DFT results

Q: What does harmonic transition-state theory on optB88-vdW//rev-vdW-DF2 give for the reaction H2* → 2 H* on Mo(110) precovered with 1.1 PhEt per nm² (1.75 nm² cell, PhEt: ethylbenzene) (remark: the same calculation in rev-vdW-DF2 missed its lab check on clean surfaces' barriers; it may split as it lands)?
A: The log10 of the forward rate constant in s⁻¹ (200 °C) is 12.9, the log10 of the forward rate constant in s⁻¹ (300 °C) is 12.9 and the log10 of the forward rate constant in s⁻¹ (400 °C) is 13.0.

Task: estimate the harmonic transition-state theory on rev-vdW-DF2 result for the CH₃C(C)C(CH₃)CO* + O* → CH₂C(C)C(CH₃)CO* + OH* step on the (101̄5) surface of Ru (remark: this method missed its lab check on barriers).
Answer: log10 of the forward rate constant in s⁻¹ (200 °C, per site at unit coverages) 1.1, log10 of the forward rate constant in s⁻¹ (300 °C, per site at unit coverages) 3.1, log10 of the forward rate constant in s⁻¹ (400 °C, per site at unit coverages) 4.5 and log10 of the backward rate constant in s⁻¹ (300 °C, per site at unit coverages) 1.8